{"formula": "reaction Ni(PF3)* → Ni* + PF3* on Ni-terminated δ-Ni2Si(100) (axes b < a < c) precovered with 1.9 PF3 per nm²", "case": "1.05 nm² of surface per periodic cell", "xc": "RPBE//rev-vdW-DF2", "forward activation barrier from the adsorbed reactant [eV]": 1.02, "activation energy of the reverse reaction from the separately adsorbed products [eV]": 0.91}
{"formula": "reaction Rh(EtCp)(chd)* → Rh(EtCp)* + chd* on Rh(211) precovered with 1.1 (EtCp) per nm²", "case": "1.78 nm² cell, chd: 1,3-cyclohexadiene", "xc": "RPBE//rev-vdW-DF2", "remark": "an adsorbate's ring lies on the surface, and has nearly left its metal; DFT didn't follow the whole path; the reactant is unbound in this method, so this means little", "forward activation barrier from the adsorbed reactant [eV]": 0.02}
{"formula": "surface reaction MoF5_ads → MoF4_ads + F_ads on tetragonal MoSi2(110) terminated by both Mo and Si atoms", "xc": "rev-vdW-DF2", "remark": "this method missed its lab check; it probably has a faster way to split", "forward activation barrier from the adsorbed reactant [eV]": 0.46, "ETS relative to the gas-phase reactant [eV]": -3.04}
{"formula": "reaction Hf(MeCp)2(CH3)* → Hf(MeCp)2* + CH3* on Si-terminated HfSi(210) (axes b < c < a)", "xc": "rev-vdW-DF2", "remark": "this method missed its lab check", "forward activation barrier from the adsorbed reactant [eV]": 0.98}
{"formula": "reaction SiCl* → Cl* + Si* on Ru/Si-terminated CsCl-type RuSi(110) precovered with 14.4 Si per nm²", "case": "0.97 nm² of surface per periodic cell", "xc": "optB88-vdW//rev-vdW-DF2", "remark": "the same calculation in rev-vdW-DF2 missed its lab check on clean surfaces' barriers; the surface itself rearranges; an adsorbed state may be short-lived; the barrier may be too high, as the path starts above the reactants' lowest state; the saddle has no imaginary mode on a rigid slab", "forward activation barrier from the adsorbed reactant [eV]": 1.23, "activation energy of the reverse reaction from the separately adsorbed products [eV]": 1.27}
{"formula": "reaction CH2OH* → HCHO* + H* on Si-terminated ZrSi2(021) (axes c < a < b)", "xc": "optB88-vdW//rev-vdW-DF2", "remark": "the same calculation in rev-vdW-DF2 missed its lab check", "forward activation barrier from the adsorbed reactant [eV]": 0.75}
{"formula": "surface reaction RuOF4_ads → RuOF3_ads + F_ads on Ru(0001) with 13.8 × 10¹⁴ cm⁻² of preadsorbed Al", "case": "1.02 nm² of surface per periodic cell", "xc": "rev-vdW-DF2", "remark": "this method missed its lab check on clean surfaces' barriers; an adsorbed state may be short-lived; it may split as it lands; further bonds break past the saddle", "forward activation barrier from the adsorbed reactant [eV]": 0.21}
{"formula": "bond scission in Ta(CH3O)5(NH3)* to give Ta(CH3O)5* and NH3* on the N-terminated ε-TaN(10-11) slab", "xc": "optB88-vdW//rev-vdW-DF2", "remark": "the same calculation in rev-vdW-DF2 missed its lab check", "forward activation barrier from the adsorbed reactant [eV]": 0.19}
{"formula": "surface reaction HfF2_ads → HfF_ads + F_ads on HfN(100), Hf/N termination", "xc": "RPBE//rev-vdW-DF2", "forward activation barrier from the adsorbed reactant [eV]": 1.71}
{"formula": "the reaction ScI3* → ScI2* + I* on Al/Sc-terminated Al3Sc(111) precovered with 10.3 Sc per nm²", "case": "1.16 nm² cell", "xc": "r²SCAN+rVV10//rev-vdW-DF2", "remark": "the same calculation in rev-vdW-DF2 missed its lab check on clean surfaces' barriers; an adsorbed state may be short-lived; it may split as it lands; the saddle has no imaginary mode on a rigid slab; the top lies below the separated reactants or products", "forward activation barrier from the adsorbed reactant [eV]": -0.09}
{"formula": "the reaction Al(Me-amd)* → Al* + Me-amd* on Co(0001)", "case": "Me-amd: N,N'-dimethylacetamidinate", "xc": "rev-vdW-DF2", "remark": "this method missed its lab check", "forward activation barrier from the adsorbed reactant [eV]": 1.02}
{"formula": "dissociation of adsorbed HI into adsorbed H and I on Si-terminated NbSi2(10-12) precovered with 5.2 I per nm²", "case": "1.53 nm² of surface per periodic cell", "xc": "RPBE//rev-vdW-DF2", "remark": "the surface itself rearranges; the saddle is mainly another motion than the bond's breaking", "forward activation barrier from the adsorbed reactant [eV]": 0.22, "activation energy of the reverse reaction from the separately adsorbed products [eV]": 1.31, "transition-state energy relative to that on the clean surface, both referenced to the gas phase [eV]": -0.02}
{"formula": "the reaction Ti(N(CH3)2)4* → Ti(N(CH3)2)3* + N(CH3)2* on Si-terminated C54-TiSi2(111) precovered with 13.2 H per nm²", "case": "1.82 nm² cell", "xc": "rev-vdW-DF2", "remark": "this method missed its lab check on clean surfaces' barriers; the surface itself rearranges; the layer rearranges into a lower form than its reference; the layer has a lower arrangement that the search missed; counts from the reactant's rearranged layer; the top may be too high, as its layer is in a higher form than the reactant's; the search may have missed a lower arrangement of the layer; may include a further rebuilding of the surface", "forward activation barrier from the adsorbed reactant [eV]": 1.31}
{"formula": "Zr(CH3CH(CH2)CH3)I3_ads → ZrI3_ads + CH3CH(CH2)CH3_ads on Al-terminated D023-ZrAl3(110)", "xc": "RPBE//rev-vdW-DF2", "remark": "close to its periodic image, so may depend on the cell's size", "forward activation barrier from the adsorbed reactant [eV]": 0.42}
{"formula": "reaction Cu(Cp)* → Cu* + (Cp)* on Al/Cu-terminated η2-CuAl(001) (axes b < c < a)", "xc": "optB88-vdW//rev-vdW-DF2", "remark": "the same calculation in rev-vdW-DF2 missed its lab check", "forward activation barrier from the adsorbed reactant [eV]": 0.34}
{"formula": "the reaction AlH3(N(CH3)3)* → AlH2(N(CH3)3)* + H* on Ir(111) precovered with 3.1 acac per nm²", "case": "1.61 nm² cell, acac: acetylacetonate", "xc": "r²SCAN+rVV10//rev-vdW-DF2", "remark": "the same calculation in rev-vdW-DF2 missed its lab check on clean surfaces' barriers; a bond is so stretched that an adsorbate may be little more than its pieces; the layer rearranges into a higher form than its reference, and a lower one may exist; an adsorbed state may be short-lived; it may split as it lands; the layer has a lower arrangement that the search missed; the search may have missed a lower arrangement of the layer", "forward activation barrier from the adsorbed reactant [eV]": 0.31}